Computed values

With r²SCAN, we obtain for Ca₂AuZn₆ (space group P3̄m1, #164) a calcium 3d density of states at the Fermi energy per eV per calcium atom of 0.67, a gold 5d density of states at the Fermi energy per eV per gold atom of 0.085 and a zinc 3d density of states at the Fermi energy per eV per zinc atom of 0.008.
With r²SCAN, we obtain for La₈Au₂Ga (space group C2/m, #12) a lanthanum 5d density of states at the Fermi energy per eV per lanthanum atom of 0.83, a lanthanum 4f density of states at the Fermi energy per eV per lanthanum atom of 0.11, a gold 5d density of states at the Fermi energy per eV per gold atom of 0.061, a gallium 4s density of states at the Fermi energy per eV per gallium atom of 0.035 and a gallium 4p density of states at the Fermi energy per eV per gallium atom of 0.41.
Calculations on EuCr₂B₆ (space group Immm, #71) with r²SCAN yield a europium 5d density of states at the Fermi energy per eV per europium atom of 0.23, a europium 4f density of states at the Fermi energy per eV per europium atom of 0.63, a chromium 3d density of states at the Fermi energy per eV per chromium atom of 0.90 and a boron 2p density of states at the Fermi energy per eV per boron atom of 0.11.
Calculations on Sc2VCo2 (space group C2/c) with r²SCAN yield a scandium 3d density of states at the Fermi energy per eV per scandium atom of 0.68, a vanadium 3d density of states at the Fermi energy per eV per vanadium atom of 1.27 and a cobalt 3d density of states at the Fermi energy per eV per cobalt atom of 0.47.
With r²SCAN, we obtain for La₅IrIn₂ (space group Pbam, #55) a lanthanum 5d density of states at the Fermi energy per eV per lanthanum atom of 0.96, a lanthanum 4f density of states at the Fermi energy per eV per lanthanum atom of 0.097, an iridium 5d density of states at the Fermi energy per eV per iridium atom of 0.17, an indium 5s density of states at the Fermi energy per eV per indium atom of 0.014 and an indium 5p density of states at the Fermi energy per eV per indium atom of 0.66.
With r²SCAN, we obtain for La2Rh4ZnSi3 (space group P-4m2) a lanthanum 5d density of states at the Fermi energy per eV per lanthanum atom of 0.90, a lanthanum 4f density of states at the Fermi energy per eV per lanthanum atom of 0.099, a rhodium 4d density of states at the Fermi energy per eV per rhodium atom of 0.49, a zinc 3d density of states at the Fermi energy per eV per zinc atom of 0.020 and a silicon 3p density of states at the Fermi energy per eV per silicon atom of 0.58.
With r²SCAN, we obtain for Ce₈TaS₁₇ (space group C2/m, #12) a cerium 5d density of states at the Fermi energy per eV per cerium atom of 0.037, a cerium 4f density of states at the Fermi energy per eV per cerium atom of 2.77, a tantalum 5d density of states at the Fermi energy per eV per tantalum atom of 0.090 and a sulfur 3p density of states at the Fermi energy per eV per sulfur atom of 0.058.
With r²SCAN, we obtain for Ca2Ir3AgGe4 (space group P-4m2) a calcium 3d density of states at the Fermi energy per eV per calcium atom of 0.44, an iridium 5d density of states at the Fermi energy per eV per iridium atom of 0.65, a silver 4d density of states at the Fermi energy per eV per silver atom of 0.11, a germanium 4s density of states at the Fermi energy per eV per germanium atom of 0.047 and a germanium 4p density of states at the Fermi energy per eV per germanium atom of 0.46.
With r2SCAN+rVV10, we obtain for Mg₆PdBi₃ (space group P2₁/m, #11) a palladium 4d density of states at the Fermi energy per eV per palladium atom of 0.033, a bismuth 6s density of states at the Fermi energy per eV per bismuth atom of 0.007 and a bismuth 6p density of states at the Fermi energy per eV per bismuth atom of 0.34.
Calculations on BaLaSn₂ (space group Cmcm, #63) with r²SCAN yield a barium 5d density of states at the Fermi energy per eV per barium atom of 0.57, a lanthanum 5d density of states at the Fermi energy per eV per lanthanum atom of 0.61, a lanthanum 4f density of states at the Fermi energy per eV per lanthanum atom of 0.093, a tin 5s density of states at the Fermi energy per eV per tin atom of 0.016 and a tin 5p density of states at the Fermi energy per eV per tin atom of 0.23.
With r²SCAN, we obtain for MnInCr₄S₈ (space group F4̄3m, #216) a manganese 3d density of states at the Fermi energy per eV per manganese atom of 0.44, an indium 5s density of states at the Fermi energy per eV per indium atom of 0.15, an indium 5p density of states at the Fermi energy per eV per indium atom of 0.18, a chromium 3d density of states at the Fermi energy per eV per chromium atom of 0.62 and a sulfur 3p density of states at the Fermi energy per eV per sulfur atom of 0.12.
With r2SCAN+rVV10, we obtain for Au₃Sn₂Bi₃ (space group Cmcm, #63) a gold 5d density of states at the Fermi energy per eV per gold atom of 0.088, a tin 5s density of states at the Fermi energy per eV per tin atom of 0.086, a tin 5p density of states at the Fermi energy per eV per tin atom of 0.36, a bismuth 6s density of states at the Fermi energy per eV per bismuth atom of 0.025 and a bismuth 6p density of states at the Fermi energy per eV per bismuth atom of 0.50.
With r²SCAN, we obtain for LaNiAsN (space group P4/nmm, #129) a lanthanum 5d density of states at the Fermi energy per eV per lanthanum atom of 0.26, a lanthanum 4f density of states at the Fermi energy per eV per lanthanum atom of 0.078, a nickel 3d density of states at the Fermi energy per eV per nickel atom of 0.57, an arsenic 4s density of states at the Fermi energy per eV per arsenic atom of 0.031, an arsenic 4p density of states at the Fermi energy per eV per arsenic atom of 0.23 and a nitrogen 2p density of states at the Fermi energy per eV per nitrogen atom of 0.089.
With r²SCAN, we obtain for Sr₂ScTeO₆ (space group R3̄, #148) a strontium 4d density of states at the Fermi energy per eV per strontium atom of 0.012, a scandium 3d density of states at the Fermi energy per eV per scandium atom of 0.27, a tellurium 5s density of states at the Fermi energy per eV per tellurium atom of 0.88, a tellurium 5p density of states at the Fermi energy per eV per tellurium atom of 0.012 and an oxygen 2p density of states at the Fermi energy per eV per oxygen atom of 0.26.
Calculations on Y₃Ni₄Al₂ (space group C2/m, #12) with r²SCAN yield an yttrium 4d density of states at the Fermi energy per eV per yttrium atom of 0.62, a nickel 3d density of states at the Fermi energy per eV per nickel atom of 0.42 and an aluminum 3p density of states at the Fermi energy per eV per aluminum atom of 0.49.
With r²SCAN, we obtain for Mg₃AgAl₃Ge₂ (space group P6̄2m, #189) a silver 4d density of states at the Fermi energy per eV per silver atom of 0.090, an aluminum 3p density of states at the Fermi energy per eV per aluminum atom of 0.27, a germanium 4s density of states at the Fermi energy per eV per germanium atom of 0.061 and a germanium 4p density of states at the Fermi energy per eV per germanium atom of 0.23.
With r²SCAN, we obtain for Ti₆AuC₄ (space group Cmcm, #63) a titanium 3d density of states at the Fermi energy per eV per titanium atom of 0.52, a gold 5d density of states at the Fermi energy per eV per gold atom of 0.14 and a carbon 2p density of states at the Fermi energy per eV per carbon atom of 0.066.
Calculations on ScFeRu₂C (space group P4/mmm, #123) with r²SCAN yield a scandium 3d density of states at the Fermi energy per eV per scandium atom of 0.088, an iron 3d density of states at the Fermi energy per eV per iron atom of 0.64, a ruthenium 4d density of states at the Fermi energy per eV per ruthenium atom of 0.51 and a carbon 2p density of states at the Fermi energy per eV per carbon atom of 0.065.
Calculations on CrPd₃ (space group I4/mmm, #139) with r²SCAN yield a chromium 3d density of states at the Fermi energy per eV per chromium atom of 1.63 and a palladium 4d density of states at the Fermi energy per eV per palladium atom of 1.03.
Calculations on SrAuZn (space group P-6m2) with r²SCAN yield a strontium 4d density of states at the Fermi energy per eV per strontium atom of 0.63, a gold 5d density of states at the Fermi energy per eV per gold atom of 0.050 and a zinc 3d density of states at the Fermi energy per eV per zinc atom of 0.005.
Calculations on TiAl₃C₃ (space group P6₃/mmc, #194) with r²SCAN yield a titanium 3d density of states at the Fermi energy per eV per titanium atom of 1.04, an aluminum 3p density of states at the Fermi energy per eV per aluminum atom of 0.021 and a carbon 2p density of states at the Fermi energy per eV per carbon atom of 0.075.
With r²SCAN, we obtain for MnFeB (space group Cmcm, #63) a manganese 3d density of states at the Fermi energy per eV per manganese atom of 0.62, an iron 3d density of states at the Fermi energy per eV per iron atom of 0.50 and a boron 2p density of states at the Fermi energy per eV per boron atom of 0.094.
With r²SCAN, we obtain for BaScGa₂ (space group P4/mmm, #123) a barium 5d density of states at the Fermi energy per eV per barium atom of 0.64, a scandium 3d density of states at the Fermi energy per eV per scandium atom of 0.90, a gallium 4s density of states at the Fermi energy per eV per gallium atom of 0.065 and a gallium 4p density of states at the Fermi energy per eV per gallium atom of 0.46.
With r2SCAN+rVV10, we obtain for ordered MoTe₀.₅Se₁.₅ (space group Pm, #6) a molybdenum 4d density of states at the Fermi energy per eV per molybdenum atom of 0.15, a tellurium 5s density of states at the Fermi energy per eV per tellurium atom of 0.002, a tellurium 5p density of states at the Fermi energy per eV per tellurium atom of 0.13 and a selenium 4p density of states at the Fermi energy per eV per selenium atom of 0.090.